DFT results

GFN1-xTB (tight binding) gives Pb2SeTe in C2/m (R-3m order) an energy relative to the C2/m order of -3.278 meV/atom.
DFT (LDA) gives PtSSe in P-1 (P-1 order with 62% unlike pairs) (remark: doubtful: it includes the strain energy of another functional's geometry) an energy relative to the C2/m order of -5.355 meV/atom.
DFT (r2SCAN) gives AlTaO4 in P-1 (P-1 order with 53% unlike pairs) (remark: doubtful: it includes the strain energy of another functional's geometry) an energy relative to the C2/m order of 52.09 meV/atom.
MACE-MPA-0 (machine-learned potential) gives Cd3ZnO4 in P-1 (Cm order) an energy relative to the C2/m order of -0.001 meV/atom.